Simulation summary

| Crystal | System | Functional | Remark | Result |
|---|---|---|---|---|
| a-InGaZnO (In:Ga:Zn = 3:2:1) | O atom (neighbours Ga at 1.79 Å (which has 4 O), Zn at 2.01 Å (5 O), In at 2.06 Å (5 O)), defect-free quenched configuration #6, spectral broadening 1 eV, measured ZnO peak used as the energy calibration standard | r²SCAN with a full core hole | such values missed their lab check; a learned potential made the glass | onset of the O K-edge absorption (where the cross-section reaches 0.25 Mb) 531.94 eV; centroid of the O K-edge absorption (over 528 to 548 eV) 538.62 eV; peak energy of the O K-edge absorption (1st of 4 peaks) 534.1 eV; peak energy of the O K-edge absorption (2nd of 4 peaks) 537.1 eV; peak energy of the O K-edge absorption (3rd of 4 peaks) 540.2 eV; peak energy of the O K-edge absorption (4th of 4 peaks) 546.1 eV |
| amorphous InZnO_x (In/Zn = 1/5) | O atom (neighbours Zn at 1.94 Å (which has 4 O), Zn at 1.97 Å (5 O), Zn at 2.10 Å (5 O), In at 2.12 Å (6 O)), defect-free quenched configuration #2, spectral broadening 1 eV, measured ZnO peak used as the energy calibration standard | r²SCAN with half a core hole | such values missed their lab check; a learned potential made the glass | onset of the O K-edge absorption (where the cross-section reaches 0.25 Mb) 532.07 eV; centroid of the O K-edge absorption (over 528 to 548 eV) 538.73 eV; peak energy of the O K-edge absorption (the only peak) 536.5 eV |
| amorphous GaZnO_x (Ga/Zn = 1/2) | O atom (neighbours Ga at 1.87 Å (which has 4 O), Ga at 1.91 Å (4 O), Zn at 2.00 Å (4 O), Zn at 2.38 Å (5 O)), defect-free quenched configuration #2, spectral broadening 1 eV, measured ZnO peak used as the energy calibration standard | r²SCAN with a full core hole | such values missed their lab check; a learned potential made the glass | onset of the O K-edge absorption (where the cross-section reaches 0.25 Mb) 532.76 eV; centroid of the O K-edge absorption (over 528 to 548 eV) 538.61 eV; peak energy of the O K-edge absorption (1st of 2 peaks) 534.8 eV; peak energy of the O K-edge absorption (2nd of 2 peaks) 536.8 eV |
| amorphous InGaO_x (In/Ga = 3/1) | O atom (neighbours Ga at 2.04 Å (which has 5 O), In at 2.15 Å (6 O), In at 2.18 Å (6 O), In at 2.22 Å (6 O)), defect-free quenched configuration #5, spectral broadening 1 eV, measured ZnO peak used as the energy calibration standard | r²SCAN with a full core hole | such values missed their lab check; a learned potential made the glass | onset of the O K-edge absorption (where the cross-section reaches 0.25 Mb) 531.81 eV; centroid of the O K-edge absorption (over 528 to 548 eV) 538.52 eV; peak energy of the O K-edge absorption (1st of 3 peaks) 533.6 eV; peak energy of the O K-edge absorption (2nd of 3 peaks) 537.5 eV; peak energy of the O K-edge absorption (3rd of 3 peaks) 539.9 eV |
| a-InGaZnO (In:Ga:Zn = 1:3:2) | random O atom, defect-free | r²SCAN with half a core hole | such values missed their lab check; a learned potential made the glass | onset of the O K-edge absorption (where the cross-section reaches 0.25 Mb, with 1 eV broadening, calibrated to ZnO's measured peak, mean over the 4 sites where it's bonded to 1 Ga and 2 Zn) 532.23 eV; onset of the O K-edge absorption (where the cross-section reaches 0.25 Mb, with 1 eV broadening, calibrated to ZnO's measured peak, mean over the 3 sites where it's bonded to 1 Ga and 3 Zn) 532.42 eV; onset of the O K-edge absorption (where the cross-section reaches 0.25 Mb, with 1 eV broadening, calibrated to ZnO's measured peak, mean over the 4 sites where it's bonded to 2 In and 1 Ga) 531.52 eV; onset of the O K-edge absorption (where the cross-section reaches 0.25 Mb, with 1 eV broadening, calibrated to ZnO's measured peak, mean over the 7 sites where it's bonded to 1 In and 2 Ga) 532.33 eV; onset of the O K-edge absorption (where the cross-section reaches 0.25 Mb, with 1 eV broadening, calibrated to ZnO's measured peak, mean over the 5 sites where it's bonded to 1 In, 1 Ga and 1 Zn) 531.84 eV; onset of the O K-edge absorption (where the cross-section reaches 0.25 Mb, with 1 eV broadening, calibrated to ZnO's measured peak, mean over the 3 sites where it's bonded to 1 In and 3 Zn) 531.79 eV |
| low-density a-InGaZnO4 (ρ = 5.53 g/cm³) | O atom (neighbours Zn at 1.89 Å (which has 4 O), Zn at 1.91 Å (4 O), In at 2.13 Å (6 O)), defect-free quenched configuration #8, spectral broadening 1 eV, measured ZnO peak used as the energy calibration standard | LAK with a full core hole on r²SCAN geometries | such values missed their lab check; a learned potential made the glass | onset of the O K-edge absorption (where the cross-section reaches 0.25 Mb) 531.23 eV; centroid of the O K-edge absorption (over 528 to 548 eV) 538.02 eV; peak energy of the O K-edge absorption (1st of 3 peaks) 533.5 eV; peak energy of the O K-edge absorption (2nd of 3 peaks) 535.8 eV; peak energy of the O K-edge absorption (3rd of 3 peaks) 538.4 eV |
| amorphous GaZnO_x (Ga/Zn = 1/5) | O atom (neighbours Ga at 1.84 Å (which has 3 O), Zn at 1.98 Å (4 O), Zn at 2.01 Å (4 O), Zn at 2.26 Å (5 O); 2.86 Å from the defect) at an O vacancy (charge 0; the missing O was bonded to 2 Ga and 1 Zn; nearest metals Ga at 1.4 Å, Ga at 1.6 Å, Zn at 1.7 Å, Zn at 3.3 Å and Zn at 3.4 Å), 1 eV smearing, energy calibration from the experimental ZnO peak position | LAK with a full core hole on r²SCAN geometries | such values missed their lab check; a learned potential made the glass | onset of the O K-edge absorption (where the cross-section reaches 0.25 Mb) 531.86 eV; centroid of the O K-edge absorption (over 528 to 548 eV) 538.54 eV; peak energy of the O K-edge absorption (1st of 2 peaks) 534.6 eV; peak energy of the O K-edge absorption (2nd of 2 peaks) 538.5 eV |